Simulation summary

Crystal  Symmetry  Case  Method  Remark  Formation energy E<sub>f</sub> [eV]
InGa3TeSe3  P1  neutral Se-on-Te antisite (site 1 of 2), 32-atom cell, from the pure elements  PET-MAD-S 1.6+D3(BJ) (machine-learned potential)  -  -0.5
Mg2AlB6  P6/mmm  neutral N interstitial, 36-atom cell, from the pure elements  PBEsol  -  1.2
Hf3 Si8 Ti4 Zr1  Pm, monoclinic  neutral Ti-site vacancy (site 1 of 4), 32-atom cell, from the pure elements  PET-MAD-S 1.6 (machine-learned potential)  -  3.2
S1 Sb4 Se5  -  neutral Se-site vacancy (site 1 of 3) in a sheet, 20-atom cell, from the pure elements  PBEsol  -  1.7
Al2 As5 In4 Sb1  Cm, monoclinic  neutral Sb-on-As antisite (site 4 of 5), 36-atom cell, from the pure elements  PBEsol  -  0.5
C15 HfZn2  Fd-3m  neutral Hf vacancy, 24-atom cell, Zn-rich  r2SCAN  doubtful: it includes the strain energy of another functional's geometry  0.9
Hf2ZrTiO8  I-42m  neutral O interstitial, 24-atom cell, from the pure elements  vdW-DF2  doubtful: it includes the strain energy of another functional's geometry  2.5
Hf1 O4 Ti1  P-42<sub>1</sub>m, tetragonal  neutral interstitial H, 24-atom cell, from the pure elements  PBE  -  0.6
Br6 Cs2 In1 Li1  Fm-3m, cubic  neutral Cs-site vacancy, 30-atom cell, from the pure elements  PBE  -  4.9
galena (PbS)  Fm-3m  neutral Pb vacancy, 32-atom cell, S-rich  PET-OMat-S (machine-learned potential)  -  1.0
HfSiC2  P63mc  neutral Si-on-C antisite (next to 3 Hf and 1 Si), 32-atom cell, from the pure elements  PBEsol  -  4.2
As2 In4 P1 Sb1  Pm, monoclinic  neutral In-site vacancy (next to 3 As and 1 Sb), 32-atom cell, from the pure elements  PBEsol  doubtful  1.9
α-CuInSe<sub>2</sub>  -  neutral In-site vacancy, 32-atom cell, from the pure elements  PBEsol  -  2.3
WPt2  Immm  neutral Pt-on-W antisite, 27-atom cell, Pt-rich  r2SCAN+SOC  doubtful: it includes the strain energy of another functional's geometry  0.0
Ba1 F4 Pd1  I4/mcm, tetragonal  neutral Ba-site vacancy, 24-atom cell, from the pure elements  PW91  -  10.7
Cd1 Mn1 S1 Se1  R3m, rhombohedral  neutral Se-site vacancy, 32-atom cell, from the pure elements  PET-OMat-S (machine-learned potential)  -  2.0
Pd1 Pt3 Si4  Pm, monoclinic  neutral Pd-site vacancy, 32-atom cell, from the pure elements  PET-OMat-S (machine-learned potential)  -  1.7
Co1 Ge2 Si2 Ti1  R3m, rhombohedral  neutral Co-on-Ti antisite, 24-atom cell, from the pure elements  PET-OMat-S (machine-learned potential)  -  1.4
Bi5 Sb1 Te6  P3m1, trigonal  neutral Te-site vacancy (site 6 of 6), 36-atom cell, from the pure elements  PET-OMat-S+D3(BJ) (machine-learned potential)  -  1.9
Pt2 Si3 V1  Pmc2<sub>1</sub>, orthorhombic  neutral Pt-on-vanadium antisite, 24-atom cell, from the pure elements  PET-OMat-S (machine-learned potential)  -  0.7
Al6 As7 Ga1  Cm, monoclinic  neutral As-site vacancy (site 3 of 7), 42-atom cell, from the pure elements  PBE  -  3.2
Al2 Ga5 In1 N8  I-4m2, tetragonal  neutral interstitial Li, 32-atom cell, from the pure elements  LDA  doubtful: it includes the strain energy of another functional's geometry  1.7
TaNbN  P31m  neutral Nb vacancy, 27-atom cell, from the pure elements  PBEsol  -  3.2
Au1 Co1 Si2  Pmn2<sub>1</sub>, orthorhombic  neutral Si-on-Au antisite, 32-atom cell, from the pure elements  PBE+rVV10L  doubtful: it includes the strain energy of another functional's geometry  0.4
MoPtNi  Imm2  neutral Pt-on-Ni antisite, 27-atom cell, from the pure elements  r2SCAN  -  -0.3
In5P2AsSb2  Cm  neutral Sb vacancy (site 1 of 2), 30-atom cell, from the pure elements  LAK  doubtful: it includes the strain energy of another functional's geometry  1.4
Hg2 S4 Se1 Zn3  Cm, monoclinic  neutral Zn-on-Hg antisite (next to 4 S), 30-atom cell, from the pure elements  PET-OMAD-S (machine-learned potential)  -  -1.4
TiIrSi2  Pmc21  neutral Si vacancy (next to 4 Ir, 2 Si and 3 Ti), 32-atom cell, from the pure elements  PBEsol  -  0.7
Ga3 In1 P4  R3m, rhombohedral  neutral Ga-on-P antisite (site 3 of 4), 32-atom cell, from the pure elements  revPBE+D3(BJ)  doubtful: it includes the strain energy of another functional's geometry  2.4
Cu2ZnSnS4  I-4  neutral Sn interstitial, 32-atom cell, from the pure elements  PET-MAD-S 1.6 (machine-learned potential)  -  2.7
LiBa3Ru2O9  P63/mmc  neutral Ba vacancy (site 2 of 2), 30-atom cell, from the pure elements  MACE-MPA-0 (machine-learned potential)  not the ground state  6.9
Ge2 N4 Si1  P2<sub>1</sub>/m, monoclinic  neutral Si-on-Ge antisite (site 2 of 2), 28-atom cell, from the pure elements  PBE  doubtful: it includes the strain energy of another functional's geometry  -2.5